DFT results

glassy Zn32.2Ge11.9O55.9 by r2SCAN with HSE06's shift (remark: a learned potential made the glass) → real part of the refractive index at 633 nm 1.931
glassy Si21.4Ti6.2B5.2Al1.7O65.5 by r2SCAN with HSE06's shift (remark: a learned potential made the glass) → calculated Tauc bandgap Eg 5.02 eV, real part of the refractive index at 633 nm 1.597
glassy Nb16.5Ti9.2Si4.9O69.4 by r2SCAN+rVV10 (remark: a learned potential made the glass) → density ρ 3.755 g/cm³, Young's modulus of elasticity 73.7 GPa, mean cation coordination number 5.14, avg. bond length 1.891 Å, E_form -2.96 eV atom⁻¹
amorphous Co50B35Ni15 by DFT (r2SCAN) (remark: a learned potential made the glass) → density ρ 7.909 g/cm³, average coordination number Z 11.8, avg. bond length 2.316 Å, E_form -0.0548 eV atom⁻¹
glassy Ta21.7Ga7.3Ba2.9O68.1 by r2SCAN+rVV10 (remark: a learned potential made the glass) → density ρ 6.853 g/cm³, Young's modulus of elasticity 79.8 GPa, mean cation coordination number 5.62, avg. bond length 2.066 Å, E_form -2.87 eV atom⁻¹
amorphous Ge17Se72Te11 by r2SCAN with HSE06's shift (remark: a learned potential made the glass; this method failed a lab check: Tauc gap, between like materials) → calculated Tauc bandgap Eg 1.44 eV
glassy Si29.5B10.9O28N31.6 by r2SCAN with HSE06's shift (remark: a learned potential made the glass) → calculated Tauc bandgap Eg 5.24 eV, real part of the refractive index at 633 nm 1.747
glassy Hf14.2Al13.8Zr11.4O37.5N23 by DFT (r2SCAN) (remark: a learned potential made the glass) → dielectric constant κ (static) 19.8